r²SCAN run on AgCu2PS4 [Pmn21], (110) surface, ending in AgS over CuS, from the bulk band edges finished: E_vac − E_VBM = 5.05 eV
r2SCAN+rVV10 run on Sn2Te5 [C2/m], (20-1) facet, Te termination above Te and Sn, from the bulk band edges finished: E_vac − E_VBM = 4.66 eV
r²SCAN run on zinc-blende ZnTe, potassium diffusing interstitially, q=+1 (remark: The lowest form's or the saddle's largest moves, in the smaller cell and then in HSE06, add up to over 0.8 Å, so HSE06's value is less sure; this method missed its lab check) finished: E_mig for diffusion in three dimensions = 1.11 eV
r2SCAN with HSE06 band edges run on GaHg2CuS4 [I-4], hydrogen interstitial, at the chemical potential limit most favorable to the defect finished: defect formation energy with EF halfway between the VBM and CBM = 0.97 eV
r²SCAN run on β-magnesium pyrophosphate [C2/m], (110) facet, 2 O termination above Mg, from the bulk band edges finished: conduction band minimum below the vacuum level = 1.41 eV
r2SCAN with HSE06 band edges run on Mg3Si6P8 [P4332], S on P's site, site 24e at 0.11 0.14 0.38 finished: zero-phonon line energy E_ZPL for capture of a hole by the defect with charge -1 = 1.79 eV, relaxation energy for hole capture in charge state -1 = 0.66 eV, avg. phonon energy (h⁺ capture at q = -1) = 26 meV, Huang–Rhys factor S (lower bound, hole capture, q = -1) = 25.7, crossing-point barrier for nonradiative multiphonon hole capture by the center in charge state -1 = 0.48 eV, emission peak energy for radiative hole capture in charge state -1 = 1.13 eV
r2SCAN+rVV10 run on Hg5Se4S [R3m], (11-20) surface, ending in Hg5Se4S over Hg5Se4S finished: surface formation energy = 0.31 J/m^2
r2SCAN with HSE06 band edges run on rhombohedral aluminum carbide, phosphorus incorporated on the carbon sublattice, 3a site (0, 0, 0), most favorable growth conditions for the defect finished: defect formation energy with EF halfway between the VBM and CBM = 0.92 eV
r²SCAN run on TaCrF6 [I4/mmm], (112) facet, a half layer of F termination above F finished: calculated surface band gap = 0.27 eV
r²SCAN run on BaNi9P5 [P63/mmc], (0001) surface, ending in half a plane of Ba over P finished: work function Φ = 3.38 eV
HSE run on BiGaPd2Zr2 [I-42d], (110) facet, BiGaPd2Zr2 termination above BiGaPd2Zr2, from the bulk band edges finished: E_vac − E_VBM = 4.24 eV
r2SCAN with HSE06 band edges run on tungsten(VI) oxide (WO3) [Pbcm], vacant oxygen site, defect at 4d (0.5, 0.74, 0.25), synthesis conditions under which it forms most readily (remark: further charges may be stable; The perfect crystal gains by a distortion that a defect or a carrier set off in another calculation, so it is probably unstable at 0 K, and these numbers are for the undistorted form) finished: defect formation energy of the +2 charge state for EF at the valence band edge = -3.74 eV, defect formation energy of the +1 charge state for EF at the valence band edge = -1.00 eV, defect formation energy of the 0 charge state for EF at the valence band edge = 1.74 eV
HSE run on antiferrodistortive STO, vacant strontium site (remark: sensitive to the host's soft mode; the perfect host can distort, which the reference lacks) finished: total magnetic moment in charge state -2 = 0 μB
HSE run on wurtzite gallium nitride [P63mc], tin–fluorine defect pair (Sn_Ga–F_i) (remark: shallow levels aren't counted) finished: highest stable charge state = 1 e, lowest stable charge state q_min = 0 e
r2SCAN+rVV10 with HSE06 band edges run on CuAlSnSe4 [I-4], Ga on Sn's site, in the growth that favours it most finished: defect formation energy with EF halfway between the VBM and CBM = 0.06 eV
r2SCAN+U run on cobalt chromate (CoCrO4) [Cmcm], (011) facet, 4 O termination above Cr, from the bulk band edges finished: conduction band minimum below the vacuum level = 5.81 eV
r2SCAN with HSE06 band edges run on α-silicon nitride, strontium incorporated on the silicon sublattice, 6c position, (x, y, z) = (0.08, 0.51, 0), growth chemical potentials minimizing the defect's E_form finished: defect formation energy of the +3 charge state for EF at the valence band edge = 4.05 eV, defect formation energy of the -1 charge state for EF at the valence band edge = 7.81 eV, defect formation energy of the -2 charge state for EF at the valence band edge = 10.99 eV
r2SCAN with HSE06 band edges run on GeAs2O4 [P21/c], Ge on As's site, site 4e at 0.27 0.59 0.71 (remark: further charges may be stable) finished: charge-state transition level (0/1−) referenced to the VBM = 1.16 eV, charge-state transition level (0/1−) under the CBM = 2.82 eV
r2SCAN with HSE06 band edges run on type-II clathrate germanium, substitutional boron, 8a site (0.12, 0.12, 0.12), most favorable growth conditions for the defect finished: defect formation energy with EF halfway between the VBM and CBM = 1.30 eV
r2SCAN+rVV10 with HSE06 band edges run on MgBe2Te3 [Cc], Ni on Mg's site finished: charge-state transition level (0/1−) referenced to the VBM = 1.47 eV, charge-state transition level (0/1−) under the CBM = 1.29 eV
r²SCAN run on IrCoTaMg [F-43m], (110) facet, IrCoTaMg termination above IrCoTaMg finished: average surface stress (fxx + fyy)/2 (positive in tension) = 2.6 N/m
r²SCAN run on collinsite (Ca2Mg(PO4)2·2H2O), excess electron self-trapped as a small polaron (remark: no self-trapped carrier was found) finished: trapping energy = 0.00 eV
r²SCAN run on Al2GaCu3Se6 [C2], (001) facet, CuGaSe2 termination above CuAlSe2 and CuGaSe2, from the bulk band edges finished: E_vac − E_VBM = 5.16 eV
r2SCAN+rVV10 with HSE06 band edges run on MoSeS [P-3m1], interstitial H (remark: further charges may be stable) finished: charge-state transition level (1+/1−) referenced to the VBM = 1.11 eV, charge-state transition level (1+/1−) under the CBM = 0.16 eV